amorphous SiO₂ with 1.4 × 10¹⁴ free OH groups/cm², etch step (*O)2SiF2 + HF(g) + NH3(g) → (*O)SiF3 + *OH + NH3(g) (HF breaking the Si-O back bond, with NH3 as the proton's relay; once the site has reacted with 1 HF), 1.45 nm² slab cell, reaction at the Si with starting bonds of 1.58 and 1.58 Å to F and 1.59 and 1.61 Å to O, of which the 1.59 Å one is cleaved by r2SCAN+rVV10 (remark: not checked against measurements; one patch of a glass that a learned potential made; one site of one small amorphous model; the surface is metastable, as it has a lower form) -> co-adsorption energy of both molecules before reaction (negative if bound) -1.35 eV
β-phase Si₃N₄ (101̄0) surface functionalized with NH₂ at 4.5 groups/nm² and NH at 4.5 groups/nm², etch step (*N)2SiF2 + HF(g) + H2O(g) → (*N)SiF3 + *NH + H2O(g) (HF breaking the Si-N back bond, with H2O as the proton's relay; once the site has reacted with 1 HF), A_cell = 1.32 nm² by r2SCAN+rVV10 (remark: not checked against measurements) -> co-adsorption energy of both molecules before reaction (negative if bound) -1.55 eV, reaction energy (from the separated reactants to the separated products) -1.15 eV, reaction energy (from the separated reactants to the adsorbed products, before desorption) -1.76 eV, desorption energy of the gaseous product 0.61 eV